| formula | system | functional | remark | result |
|---|---|---|---|---|
| clean Si(001)-2×1 | reaction PH3(g) → PH2* + H* (dissociative adsorption) at facing atoms of two dimer rows (bare Si and bare Si), 2.36 nm² cell | RPBE//r2SCAN+rVV10 | r2SCAN+rVV10 missed its lab check on barriers; a state with two lone dangling bonds may have a lower, spin-polarized form | Ea (relative to the adsorbed state) 0.40 eV; transition state energy with respect to the isolated reactants -0.31 eV; barrier for the reverse reaction 1.06 eV |
| amorphous Si3N4 with 4.3 NH2 and 4.3 NH per nm² | reaction AsH3 → AsH2* + H* (with the H going to the surface's N, opening one of the surface's Si-N bonds), 1.16 nm² cell | r2SCAN+rVV10 | this method missed its lab check on barriers; its edge-sharing tetrahedra may be unusually reactive; one patch of a glass that a learned potential made; the slab has a lower form | activation energy Ea referenced to the adsorbed state 1.08 eV; TS energy relative to separated reactants 0.69 eV |
| amorphous SiO2 with 4.1 OH per nm² | etch step (*O)2SiF(OH) + HF(g) + H2O(g) → (*O)SiF2(OH) + *OH + H2O(g) (HF breaking the Si-O back bond, with H2O as the proton's relay), at a site where one Si atom starts bonded to F at 1.59, O at 1.59, O at 1.61, O at 1.63 Å, 1.45 nm² cell | HSE06-D3(BJ)//r2SCAN+rVV10 | r2SCAN+rVV10 missed its lab check on barriers; one patch of a glass that a learned potential made; one site of one small amorphous model; the reference surface relaxed to a lower form; the surface is metastable, as it has a lower form | ETS − E_intermediate 0.41 eV; TS energy relative to separated reactants -0.73 eV; reverse barrier from an intermediate 0.39 eV |
| F/H-terminated AlN(10-10) (one F per surface Al, one H per surface N) | etch step *AlF + *NH + HF(g) → *AlF-F + *NH-H (HF splitting its H-F bond over AlF and NH), 0.93 nm² surface cell | rev-vdW-DF2//r2SCAN+rVV10 | not checked against measurements | forward barrier from the adsorbed state 1.67 eV; barrier height relative to the separated reactants 1.21 eV; reverse activation barrier 0.22 eV |
| Cl-terminated Si0.5Ge0.5(100)-(2×1) with one Cl per dimer atom | etch step (*Ge)SiCl3 → *GeCl + SiCl2(g) (SiCl2 leaving; once the site has reacted with 2 HCl), on the Si atom starting with three Si–Cl bonds (2.03, 2.03, 2.04 Å) and one Si–Ge bond (2.43 Å), rupture of the 2.03 and 2.43 Å bonds, 1.22 nm² per cell | rev-vdW-DF2//r2SCAN+rVV10 | r2SCAN+rVV10 missed its lab check on barriers; includes the strain of a crowded layer; one random arrangement of the alloy | E_act 1.63 eV |
| clean TiN(100) | reaction thiophene → C4H3S* + H* (by C-H scission, on the surface's metal atoms), 1.16 nm² supercell | RPBE//r2SCAN+rVV10 | r2SCAN+rVV10 missed its lab check on barriers | activation energy Ea referenced to the adsorbed state 1.55 eV; TS energy relative to separated reactants 1.92 eV |
| clean Si(001)-2×1, with its top layer of Ge | reaction Sb (adatom) + Ge (top layer) → Sb (top layer) + Ge (adatom) (an adatom's exchange into the top layer), 2.36 nm² cell | HSE06-D3(BJ)//r2SCAN+rVV10 | not checked against measurements | ΔE‡ 0.81 eV; barrier for the reverse reaction 0.87 eV |
| bare Ge(100), with buckled dimers (p(2×2)) | reaction Ge2H6 → GeH2(GeH3)* + H*, 1.28 nm² cell | rev-vdW-DF2//r2SCAN+rVV10 | r2SCAN+rVV10 missed its lab check on barriers; a lower path may exist | activation energy Ea referenced to the adsorbed state 0.49 eV; TS energy relative to separated reactants -0.01 eV |